Simulation summary

B2GP-PLYP-D3(BJ)//ωB97X-D3(BJ) gives the gas-phase ion-pair formation e⁻ + AsN → As⁻ + N⁺ + e⁻ (parent molecule: arsenic mononitride) (remark: not checked against measurements) a thermochemical threshold at 0 K of 18.67 eV.